v2-sregTM predicts that tetragonal Rh3CoAl4 in P4/mmm has a power reflection coefficient at 589 nm of 48.22 %, an optical constant n at 589 nm of 2.824, a 589 nm extinction coefficient of 2.682, an optical constant n at 193 nm of 2.221 and a 193 nm extinction coefficient of 1.831. rMS-RPBEl gives post-perovskite calcium ruthenium trioxide (remark: doubtful: the cells may be in different spin or electronic states, so their differences needn't come from the stated change) a power reflection coefficient at 589 nm of 17.45 %, an optical constant n at 589 nm of 2.432 and a 589 nm extinction coefficient of 0.074. HSE06 gives tetragonal CuC4N6 in P42/mnm a power reflection coefficient at 589 nm of 7.103 %, an optical constant n at 589 nm of 1.727, a 589 nm extinction coefficient of 0.000, an optical constant n at 193 nm of 2.065 and a 193 nm extinction coefficient of 0.080. r2SCAN predicts that tetragonal YLu2AlN in P4/mmm has a power reflection coefficient at 589 nm of 54.04 %, an optical constant n at 589 nm of 3.708, a 589 nm extinction coefficient of 3.179, an optical constant n at 193 nm of 1.391 and a 193 nm extinction coefficient of 1.676. BEEF-vdW predicts that orthorhombic Ta2NbMoB4 in Amm2 has a power reflection coefficient at 589 nm of 53.39 %, an optical constant n at 589 nm of 3.151, a 589 nm extinction coefficient of 3.132, an optical constant n at 193 nm of 1.955 and a 193 nm extinction coefficient of 2.486. PBEsol gives orthorhombic Ti3Ir2PdZnIn2 in Amm2 a power reflection coefficient at 589 nm of 56.13 %, an optical constant n at 589 nm of 3.338, a 589 nm extinction coefficient of 3.408, an optical constant n at 193 nm of 1.308 and a 193 nm extinction coefficient of 2.006. PBEsol gives a neutral Zr-on-Mo antisite (Zr_Mo) in C15 ZrMo2 in Fd-3m (24 atoms/cell) a power reflection coefficient at 589 nm of 66.10 %, an optical constant n at 589 nm of 4.045, a 589 nm extinction coefficient of 4.719, an optical constant n at 193 nm of 1.043 and a 193 nm extinction coefficient of 2.898. r2SCAN predicts that tetragonal Pt2CoAl3 in P4/mmm has a power reflection coefficient at 589 nm of 45.70 %, an optical constant n at 589 nm of 2.911, a 589 nm extinction coefficient of 2.480, an optical constant n at 193 nm of 2.306 and a 193 nm extinction coefficient of 1.784.